DFT results

Q: What does DFT (r2SCAN) give for monoclinic PdRhSe4 (space group P2/m)?
A: The λ is 0.27, the relative contribution of the three lowest phonon branches to λ is 34 %, the superconducting critical temperature T_c is 0.00 K, the T_c^aniso is 0.00 K, the phonon-enhanced Sommerfeld coefficient is 4.5 mJ/(K² mol of formula units) and the spin-summed density of states at the Fermi energy is 0.25 per eV per atom.

Task: estimate the DFT (r2SCAN) result for monoclinic SrPd2S4 (space group P21/m).
Answer: ε_s 18